DFT results

amorphous InGaZnO<sub>4</sub> quenched at 270 K/ps, O atom (bonded to 3 In and 1 Ga; 2.80 Å from the defect) at an O vacancy holding two H (charge 0; as two H on metals; the missing O was bonded to 1 In, 1 Ga and 2 Zn; nearest metals Ga at 1.8 Å, Zn at 2.0 Å, In at 2.2 Å, Zn at 2.3 Å and In at 3.6 Å)
functional: LAK on r2SCAN geometries
remark: such values missed their lab check; a learned potential made the glass
¹⁷O C_Q: 2.22 MHz